Simulation summary

RuAl2 (space group Fddd), (311) surface by r2SCAN meta-GGA => surface energy 2.1 J/m²
LiAc2AgO4 (space group P2_1, No. 4), (11-1)-oriented surface by r2SCAN meta-GGA => surface energy 0.7 J/m²
CuTcO4 (space group P-43m, No. 215), (111)-oriented surface by r²SCAN+U+rVV10 (remark: may be polar) => surface energy 0.5 J/m²
B4AsP3 (space group P-43m, No. 215), (311)-oriented surface by r²SCAN+rVV10 (remark: may be polar) => surface energy 2.4 J/m²
CaPb2S3 (space group C2/m), (001) surface by r²SCAN+rVV10 => surface energy 0.5 J/m²
Hf19C11P5S4 (space group P3m1, No. 156), (0001)-oriented surface by r2SCAN meta-GGA => surface energy 0.0 J/m²
Pd2RhSbTe2 (space group Pnma, No. 62), (001)-oriented surface by r2SCAN meta-GGA => surface energy 0.5 J/m²
CaSc2ThHfN5 (space group Cm, No. 8), (31-2)-oriented surface by r2SCAN meta-GGA => surface energy 1.0 J/m²
Cu3Ge2Ta2O12 (space group Pn-3, No. 201), (210)-oriented surface by r²SCAN+U (remark: may be polar) => surface energy 1.6 J/m²
NiPtAl2 (space group Fm-3m, No. 225), (111)-oriented surface, treated as non-magnetic by r²SCAN+rVV10 => surface energy 1.8 J/m²
LaScGe (space group I4/mmm, No. 139), (001)-oriented surface by r2SCAN meta-GGA => surface energy 0.6 J/m²
NaRhSeS (space group R3m, No. 160), (10-14)-oriented surface by r²SCAN+rVV10 => surface energy 0.7 J/m²
NaSn6Ge24MoTe32 (space group Cm, No. 8), (201)-oriented surface by r²SCAN+rVV10 => surface energy 0.3 J/m²
CaSnTe2 (space group Fd-3m, No. 227), (100)-oriented surface by r²SCAN+rVV10 => surface energy 0.4 J/m²
Th2CBi2 (space group R-3m, No. 166), (0001)-oriented surface by r²SCAN+rVV10 => surface energy 0.2 J/m²
ZrZnIn (space group P6_3/mmc, No. 194), (10-10)-oriented surface by r2SCAN meta-GGA => surface energy 1.4 J/m²
Rb4NaTiWO3F9 (space group Pm, No. 6), (111)-oriented surface by r2SCAN meta-GGA => surface energy 0.3 J/m²
KBa3SbTe2 (space group Cc, No. 9), (20-1)-oriented surface by r²SCAN+rVV10 => surface energy 0.6 J/m²
Ti2TaO5N (space group I4_1md, No. 109), (101)-oriented surface by r2SCAN meta-GGA => surface energy 0.9 J/m²
Na3ScF6 (space group P21/c), (10-1) surface by r²SCAN+rVV10 => surface energy 0.6 J/m²
holmia (space group C2/m, No. 12), (20-1)-oriented surface by r2SCAN meta-GGA => surface energy 1.0 J/m²
LuInF6 (space group R-3, No. 148), (01-12)-oriented surface, alt. termination by r2SCAN meta-GGA (remark: may be polar) => surface energy 1.6 J/m²
Ta2PtSe7 (space group C2/m), (100) surface by r²SCAN+rVV10 => surface energy 0.2 J/m²
RbReO4 (space group Pnma), (010) surface by r²SCAN+rVV10 => surface energy 0.2 J/m²